Computed values

With MACE-MPA-0 (machine-learned potential), we obtain for AgCu5Sn2 (Amm2) a bulk elastic modulus of 95 GPa.